Simulation summary

Ga5As4Sb in R3m, at 6 GPa by r2SCAN → min. optical phonon freq. at Γ (imag. as negative) 37.93 cm⁻¹
Cd2HfSnO6 in R3, -3% biaxial strain in the (0001) plane by r2SCAN → min. optical phonon freq. at Γ (imag. as negative) 92.27 cm⁻¹, ⟨ε∞⟩ 4.365, mean long-wavelength refractive index 2.089, birefringence (ne − no) -0.009
Ta5WCN5 in P3m1 by PBEsol → min. optical phonon freq. at Γ (imag. as negative) 70.24 cm⁻¹, phonon resistivity ρph perpendicular to c at room temperature 27.93 micro-ohm cm, phonon-limited electrical resistivity ρc at room temperature 2646 micro-ohm cm, e-ph coupling constant 0.208, mean free path of electrons at room temperature 6.548 nm
KGeAs in P3m1 by PBEsol+D3 → min. optical phonon freq. at Γ (imag. as negative) 96.88 cm⁻¹
ZnPd5 in Cmmm by PET-OMat-S (machine-learned potential) → min. optical phonon freq. at Γ (imag. as negative) 111.2 cm⁻¹
ZrTaNb2Ge2 in P4mm by HSE06 → min. optical phonon freq. at Γ (imag. as negative) 62.00 cm⁻¹
Ga6InP7 in R3m, +2% biaxial strain in the (0001) plane by r2SCAN → min. optical phonon freq. at Γ (imag. as negative) 42.36 cm⁻¹
NiFe2Cr in P4/mmm, at 2.5 GPa by MACE-MPA-0 (machine-learned potential) → min. optical phonon freq. at Γ (imag. as negative) 120.6 cm⁻¹
WMo4 in C2/m by PBEsol → min. optical phonon freq. at Γ (imag. as negative) 141.9 cm⁻¹
BiScSb2Se2Te4 in Pm, +1.5% biaxial strain in the (010) plane by rVV10 → min. optical phonon freq. at Γ (imag. as negative) 36.69 cm⁻¹
Sr3Na3AsSb2 in P-62m by PBEsol → min. optical phonon freq. at Γ (imag. as negative) 84.16 cm⁻¹
NiTi2 in I4/mmm, -1.2% biaxial strain in the (001) plane by LDA → min. optical phonon freq. at Γ (imag. as negative) 182.9 cm⁻¹
AlSiTe3 in P-31m by optPBE-vdW → min. optical phonon freq. at Γ (imag. as negative) 63.56 cm⁻¹
CuHg2AlSe4 in I-42m by PET-OMat-S (machine-learned potential) → min. optical phonon freq. at Γ (imag. as negative) 29.37 cm⁻¹, isotropic average of the lattice thermal conductivity tensor at room temperature 1.063 W m-1 K-1, in-plane (⊥ c) lattice thermal conductivity at room temperature 1.196 W m-1 K-1, c-axis lattice thermal conductivity at room temperature 0.796 W m-1 K-1, directionally averaged lattice thermal conductivity at room temperature without isotope scattering 1.066 W m-1 K-1
SrAgIn in Imm2 by r2SCAN → min. optical phonon freq. at Γ (imag. as negative) 53.47 cm⁻¹
NiPdGe2Si2 in R-3m, on the lattice of CoNiGe2Si2 by r2SCAN → min. optical phonon freq. at Γ (imag. as negative) 58.63 cm⁻¹